Within r2SCAN+rVV10, the reaction Si-C + CH3OH → Si-OCH3 + H-C of one molecule with one Si-C bond in a-SiC:H (42 at.% H, Si$_{40}$C$_{44}$H$_{60}$) (at one 1.89 Å bond picked for a low product, with the attacked Si bonded to 4 C, and the leaving C to 1 H and 3 Si at angles of 84°, 113° and 116° to the bond, in the product) (remark: the glass is a bond-switching model) is found to have a Bader charge of the attacked Si of 2.90 e, a Bader charge of the leaving C of -1.36 e, a Bader charge of the molecule's O of -1.41 e and a Bader charge of the transferred H of 0.00 e.

The reaction Si-O + H2 → Si-H + H-O of one molecule with one Si-O bond in La$_2$Si$_2$O$_7$ (amorphous) (bare site, typical 1.61 Å Si–O bond with attacked Si (4 O) and leaving O (1 Si, 2 La, angles to the bond 100°, 143°)) was studied in r2SCAN+rVV10 (remark: a learned potential made the glass), where its Bader charge of the attacked Si equals 3.22 e and its Bader charge of the leaving O equals -1.53 e.

Within r2SCAN+rVV10, the reaction Si-C + HBr → Si-Br + H-C of one molecule with one Si-C bond in Si$_{40}$O$_{40}$N$_{18}$C$_{10}$H$_{14}$ model of amorphous SiOCN with 11 at.% hydrogen (at one 1.86 Å bond picked as typical, with the attacked Si bonded to 2 O, 1 N and 1 C, and the leaving C to 2 H and 2 Si at angles of 109°, 110° and 112° to the bond, at the transition state) (remark: the glass is a bond-switching model; the highest of 2 saddles; a higher saddle may lie on the way) is found to have a Bader charge of the attacked Si of 3.14 e, a Bader charge of the leaving C of -1.34 e, a Bader charge of the molecule's Br of -0.60 e and a Bader charge of the transferred H of 0.27 e.

The reaction Si-O + NH3 → Si-NH2 + H-O of one molecule with one Si-O bond in TiSi$_2$O$_6$ (amorphous) (bare site, typical 1.6 Å Si–O bond with attacked Si (4 O) and leaving O (1 Si, 2 Ti, angles to the bond 100°, 151°)) was studied in r2SCAN+rVV10 (remark: a learned potential made the glass), where its Bader charge of the attacked Si equals 3.24 e and its Bader charge of the leaving O equals -1.49 e.

Within r2SCAN+rVV10, the reaction Si-Si + H2 → Si-H + H-Si of one molecule with one Si-Si bond in silicon-rich hydrogenated amorphous silicon nitride (SiN:H) with 13% H (modelled as Si52N56H16) (at one 2.37 Å bond picked as typical, with the attacked Si bonded to 2 N and 2 Si, and the leaving Si to 1 H, 2 N and 1 Si at angles of 100°, 114° and 119° to the bond, before the molecule comes) (remark: the glass is a bond-switching model) is found to have a Bader charge of the attacked Si of 1.52 e and a Bader charge of the leaving Si of 2.06 e.

Within r2SCAN+rVV10, the reaction Si-Si + HBr → Si-Br + H-Si of one molecule with one Si-Si bond in amorphous Si$_{40}$O$_{70}$ (SiOₓ, x = 1.75) (at one 2.32 Å bond picked for a low transition state, with the attacked Si bonded to 3 O and 1 Si, and the leaving Si to 3 O and 1 Si at angles of 104°, 114° and 115° to the bond, before the molecule comes) (remark: the glass is a bond-switching model) is found to have a Bader charge of the attacked Si of 2.47 e and a Bader charge of the leaving Si of 2.45 e.

The reaction Si-O + H2 → Si-H + H-O of one molecule with one Si-O bond in reduced-density amorphous SiO$_2$ (at the top of the reaction barrier for one typical 1.62 Å bond, first shell of attacked Si: 4 O, of departing O: 2 Si, starting angle at O 129°) was studied in r2SCAN+rVV10 (remark: the glass is a bond-switching model), where its Bader charge of the attacked Si equals 3.21 e, its Bader charge of the leaving O equals -1.56 e, its Bader charge of the molecule's attacking H equals -0.60 e and its Bader charge of the transferred H equals 0.59 e.

The reaction Si-O + HCl → Si-Cl + H-O of one molecule with one Si-O bond in Si$_4$O$_5$N$_2$ (amorphous) (at one 1.64 Å bond picked for a low transition state and for a low product, with the attacked Si bonded to 3 O and 1 N, and the leaving O to 2 Si at an angle of 94° to the bond, with the molecule beside it, before it reacts) was studied in r2SCAN+rVV10 (remark: a learned potential made the glass), where its Bader charge of the attacked Si equals 3.21 e, its Bader charge of the leaving O equals -1.61 e, its Bader charge of the molecule's Cl equals -0.38 e and its Bader charge of the transferred H equals 0.36 e.

Within r2SCAN+rVV10, the reaction Si-Si + CH3OH → Si-OCH3 + H-Si of one molecule with one Si-Si bond in hydrogenated amorphous silicon, with 10% H (modelled as H12Si108) (at one 2.47 Å bond picked for a low transition state, with the attacked Si bonded to 4 Si, and the leaving Si to 4 Si at angles of 102°, 104° and 135° to the bond, at the transition state) (remark: a learned potential made the glass; other bonds change too; the highest of 3 saddles) is found to have a Bader charge of the attacked Si of -0.05 e, a Bader charge of the leaving Si of 0.06 e, a Bader charge of the molecule's O of -1.32 e and a Bader charge of the transferred H of -0.01 e.

The reaction Si-O + HBr → Si-Br + H-O of one molecule with one Si-O bond in carbon-doped oxide (SiCOH) with one CH3 for every three Si (amorphous Si$_{30}$C$_{10}$O$_{55}$H$_{30}$ model) (for a single Si–O bond of 1.63 Å chosen as representative, the attacked Si having 3 O and 1 C nearest neighbours and the leaving O having 2 Si subtending 144°, molecule adjacent prior to reaction) was studied in r2SCAN+rVV10 (remark: the glass is a bond-switching model), where its Bader charge of the attacked Si equals 3.15 e, its Bader charge of the leaving O equals -1.64 e, its Bader charge of the molecule's Br equals -0.14 e and its Bader charge of the transferred H equals 0.17 e.